We ran SG4 on AsHf2 (I4/mmm, tetragonal) and found that its calculated band gap is 0.00 eV.
When the (100) surface of Mg3Zn2 (Immm) (6.6 Å film) is calculated with r2SCAN+D3(BJ) (remark: doubtful), the density of states within about 0.2 eV of the Fermi level is 0.423 states/eV per atom.
We ran HSE06 on N-site O (site 2 of 4) in N7NbTi4Zr2 (R-3m, rhombohedral) (14.3% O) and found that its density of states within about 0.4 eV of the Fermi level is 0.332 states/eV per atom.
We ran r²SCAN on the (110) facet of NiRuScZn (F-43m, cubic) (4.3 Å film) and found that its surface energy is 1.51 J/m².
We ran r2SCAN+D3(BJ) on Ta-site W (6-fold site) in Ta2Zr (P63/mmc, hexagonal) (1 in 24) and found that its density of states within about 0.4 eV of the Fermi level is 1.379 states/eV per atom.
When the (010) facet of Fe5Si (Cmmm, orthorhombic) (5.9 Å film) is calculated with PBEsol, the surface energy is 3.14 J/m².
When the (110) facet of Ba4Br4Ge (C2/m, monoclinic) (13.5 Å film) is calculated with r²SCAN, the electron affinity is 1.93 eV.
When a (11-20) slab of Al3Pt2 (about 8 Å thick) is calculated with HLE17, the density of states within about 0.2 eV of the Fermi level is 0.282 states/eV per atom.
When CaMo2O10Pb3 (Pmm2, orthorhombic) is calculated with rev-vdW-DF2 (remark: doubtful), the hole mass (harmonic mean over directions) is 1.216 m_e.
We ran PBEsol on La6Sb5Se (C2/m, monoclinic) (remark: doubtful) and found that its density of states within about 0.4 eV of the Fermi level is 0.261 states/eV per atom.
When Cd5MgS2Te4 (P1, triclinic) is calculated with r²SCAN, the lattice constant a is 4.448 Å, the lattice constant b is 7.733 Å and the lattice constant c is 11.81 Å.
We ran HSE06 on Al-site Ga (next to 6 Al, 2 Cu and 6 Ni) in Al6CoCu2Ni3 (Amm2, orthorhombic) (1 in 12) and found that its density of states within about 0.4 eV of the Fermi level is 0.253 states/eV per atom.
When Ba2Rh (P-3m1) is calculated with HISS, the calculated band gap is 0.00 eV.
When SnBr2 (P63/m) is calculated with SG4 (remark: doubtful: it includes the strain energy of another functional's geometry), the formation energy is -0.83 eV per atom. Experimentally, SnBr2 (Pnma) has a formation enthalpy of -63.6 kcal/mol, or -0.919 eV/atom (single crystal, 298 K).
When Ta7NbC4 (P3m1) is calculated with HSE06, the calculated gap between filled and empty levels is 0.000 eV.
When Nb-site W in NbB2 (niobium diboride) (P-3m1, trigonal) (1 in 18) is calculated with PET-MAD-S 1.6 (machine-learned potential), the substitution energy is 2.02 eV.